First-principles data

At the r²SCAN+rVV10 level, KCr2O4 (Pmmn) shows a density of 3.77 g/cm³, an energy above competing phases of 41 meV/atom, a cohesive energy of 5.13 eV/atom and a states at Fermi level of 0.55 per eV per atom.

According to r2SCAN, Cs2KAgF6 (Fm-3m) has a density of 4.48 g/cm³, an energy above competing phases of -39 meV/atom and a cohesive energy of 3.41 eV/atom.

According to PBE, Cs5GdSe4 (P-4m2) has a density of 3.68 g/cm³, an energy above competing phases of 53 meV/atom and a cohesive energy of 3.07 eV/atom.

At the r²SCAN+rVV10 level, KOH·3H2O (Cmm2) shows a density of 1.97 g/cm³, an energy above competing phases of 38 meV/atom and a cohesive energy of 3.56 eV/atom.

At the rev-vdW-DF2 level, KHCl2 (P6_3/mmc) shows a density of 1.57 g/cm³ and an energy above competing phases of 126 meV/atom.

According to r2SCAN, Ca3Cu4 (R-3m) has a density of 3.79 g/cm³, an energy above competing phases of 20 meV/atom, a cohesive energy of 3.21 eV/atom and a states at Fermi level of 0.45 per eV per atom.

At the r²SCAN+rVV10 level, RbCu2As4 (I4/mmm) shows a density of 5.44 g/cm³, an energy above competing phases of 41 meV/atom, a cohesive energy of 3.24 eV/atom and a states at Fermi level of 0.18 per eV per atom.

According to r²SCAN+rVV10, Re3S4Br (P-1) has a density of 7.40 g/cm³, an energy above competing phases of 9 meV/atom and a cohesive energy of 5.36 eV/atom.

According to r²SCAN+U, CrNbTcO6 (P42nm) has a density of 5.70 g/cm³ and an energy above competing phases of 12 meV/atom.

At the vdW-DF-cx level, Ag3NbS4 (I-42m) shows a density of 5.41 g/cm³ and an energy above competing phases of 70 meV/atom.

At the r2SCAN level, Ba2ZnAlSi2 (P-6m2) shows a density of 4.27 g/cm³, an energy above competing phases of 6 meV/atom, a cohesive energy of 3.54 eV/atom and a states at Fermi level of 0.49 per eV per atom.

At the PBE level, CsLuCl4 (I4_1/a) shows a density of 3.19 g/cm³, an energy above competing phases of 78 meV/atom and a cohesive energy of 3.94 eV/atom.

According to r²SCAN+rVV10, Gd2CCl2 (P3m1) has a density of 5.93 g/cm³, an energy above competing phases of 64 meV/atom and a cohesive energy of 5.49 eV/atom.

According to r2SCAN, TiFeH4 (R-3m) has a density of 4.47 g/cm³, a cohesive energy of 3.29 eV/atom and a states at Fermi level of 0.28 per eV per atom.

According to PBE, CaB4 (P4/mbm) has a density of 2.64 g/cm³, a cohesive energy of 5.78 eV/atom and a states at Fermi level of 0.15 per eV per atom.

At the r2SCAN level, VMn2Sb3 (P6_3/mcm) shows a density of 6.69 g/cm³, an energy above competing phases of 21 meV/atom, a cohesive energy of 3.35 eV/atom and a states at Fermi level of 0.36 per eV per atom.